Simulation summary

r2SCAN gives Zr4Si2CN [P-3m1] (at the lattice parameters of Ti4Si2CN) (remark: without LO-TO splitting) a top zone-centre optical mode of 713 cm^-1.

PET-OMat-S (machine-learned potential) gives Mn2CoB2 [Cmmm] (remark: without LO-TO splitting) a top zone-centre optical mode of 821 cm^-1.

r2SCAN gives Cd2K3Cl7 [I4/mmm] (at the lattice parameters of Rb3Cd2Cl7) (remark: without LO-TO splitting) a top zone-centre optical mode of 248 cm^-1.

r2SCAN gives Pt3ZrSi2 [P6/mmm] (at the lattice parameters of ZrCo3Si2) (remark: without LO-TO splitting) a top zone-centre optical mode of 675 cm^-1.

EAM (force field) predicts that CoNi7 [Fm-3m] (remark: without LO-TO splitting) has a top zone-centre optical mode of 322 cm^-1.

PBEsol gives In2Se [P-3m1] (remark: without LO-TO splitting) a top zone-centre optical mode of 132 cm^-1.

PBEsol predicts that WV6Ge [Pm-3] (remark: without LO-TO splitting) has a top zone-centre optical mode of 290 cm^-1.

PBEsol predicts that InAu2Y3 [P4/mmm] (biaxially strained by +2% in the (100) plane, cell otherwise fixed) (remark: without LO-TO splitting) has a top zone-centre optical mode of 157 cm^-1.

optPBE-vdW predicts that Sc2Si [P-3m1] (remark: without LO-TO splitting) has a top zone-centre optical mode of 323 cm^-1.

r2SCAN gives Cu2BeBrCl3 [Cm] (under biaxial strain of -2.4% in the (010) plane) (remark: without LO-TO splitting) a top zone-centre optical mode of 546 cm^-1.

PBEsol predicts that Pt5CdAs [P4/mmm] (remark: without LO-TO splitting) has a top zone-centre optical mode of 236 cm^-1.

r2SCAN gives Sr2RaSe3 [P-3m1] (under biaxial strain of -1% in the (11-20) plane) (remark: without LO-TO splitting) a top zone-centre optical mode of 180 cm^-1.